amorphous InGaZnO4, Ga atom (bonded to 5 O; 3.35 Å from the defect) at interstitial H (charge +1; as a hydroxyl; nearest metals In at 2.5 Å, In at 2.7 Å, Ga at 2.7 Å, Ga at 2.9 Å and In at 3.1 Å); r²SCAN (remark: not checked against measurements; a learned potential made the glass; without the cell's charged background, about 0.2 eV higher per unit of positive charge; with the core hole its sign may differ); ΔEB(Ga 1s, initial state) with respect to the pristine-film Ga average: 0.30 eV; initial-state Ga 1s core-level binding energy shift relative to the same atom in the defect-free structure: -0.01 eV
amorphous mixed oxide of indium, gallium and zinc in the atomic proportions 4:2:3, Ga atom (bonded to 5 O; to 4 O without the defect; 2.39 Å from the defect) at an O vacancy (charge +2; the missing O was bonded to 2 In and 1 Ga; nearest metals In at 2.3 Å, In at 2.3 Å, Ga at 2.4 Å, Zn at 2.6 Å and Zn at 3.4 Å); r²SCAN (remark: not checked against measurements; a learned potential made the glass; without the cell's charged background, about 0.2 eV higher per unit of positive charge; with the core hole its sign may differ); ΔEB(Ga 1s, initial state) with respect to the pristine-film Ga average: 0.46 eV; initial-state Ga 1s core-level binding energy shift relative to the same atom in the defect-free structure: 0.47 eV